Simulation summary

We ran HSE06 ΔSCF on r2SCAN+rVV10 geometries on a surface Hf atom (bonded to 4 O and 2 F, and to O of the adsorbate; 1.1 Å below the adsorbate-free surface's top heavy atom) beside intact adsorbed N2O on fluorinated monoclinic HfO2(001), with 7.6 bridging F per nm² (coverage 0.95 per nm²) (remark: its lab check passed, but had no case like this; one of several forms of this termination; the surface is metastable, as it has a lower form; less sure for a transition metal in a compound) and found that its Hf 4f7/2 binding energy shift relative to the substrate peak is 0.20 eV.